Simulation summary

compound & symmetry & theory & calculated smallest direct gap [eV] \\
\hline
K2NaP & F-43m & PBE0-1/3 & 2.792 \\
MgZn4Se5 & I-4m2 & HISS & 3.033 \\